Computed values

At the LAK level, a neutral aluminum-on-vanadium antisite (site 1 of 2) in MgV4AlC2 (#187) (relative to the pure elements, supercell of 32 atoms) (remark: doubtful: it includes the strain energy of another functional's geometry) shows a formation energy E_f of 1.51 eV.
At the hybrid DFT (HSE06) level, Sc5Co2Te (#69) shows an electronic density of states near the Fermi level (within about 0.4 eV) of 0.623 states/eV per atom.
At the hybrid DFT (HSE06) level, MgInBr3(010) (#62) (film thickness 5.9 Å) shows an ionisation energy of 6.77 eV.
At the DFT (r2SCAN) level, WNi3Pt3Cu5 (Cm) shows a volume per atom of 12.6 Å^3/atom.
According to mBEEF, an antimony dopant on a tantalum site in tantalum(V) oxide (Ta2O5) (#65) (1-in-8 replacement) (remark: doubtful: it includes the strain energy of another functional's geometry) has a substitutional energy of 5.31 eV.
According to DFT (r2SCAN), Ti3Cu2Ga(110) (#123) (film thickness 7.9 Å) has an average nearest-neighbor distance of 2.614 angstrom, a distance between the top and bottom atomic planes of the slab of 6.181 angstrom and a smallest interatomic separation of 2.509 angstrom.
According to rVV10, a 2D sheet of ZrSe2I2 (#12) (2-layer stack) has an ionisation energy of 5.82 eV.
According to AM05, a neutral aluminum vacancy in Ti2Al (#189) (simulation box of 36 atoms) has an electronic density of states near the Fermi level (within about 0.4 eV) of 0.986 states/eV per atom.